1. CsP3O8 (P1, no. 1): DFT-r2SCAN optical dielectric constant calculated with r2SCAN 2.14
2. LaMgAl2 (Cmcm): a learned potential, which relaxed it where DFT didn't volume V from ML-potential-only geometry optimization 23.83 Å^3/atom, formation energy from geometry optimization with a machine learning interatomic potential alone -0.298 eV atom⁻¹, ML-potential energy above competing phases at the potential's own optimised structure 105 meV atom⁻¹
3. MnCrF4 (manganese chromium fluoride) (I41md, no. 109): DFT-r2SCAN net spin moment 0.2 μB per atom
4. TlLu2AsSe2 (R-3m, no. 166): DFT-HSE06 calculated E_gap 0.3 eV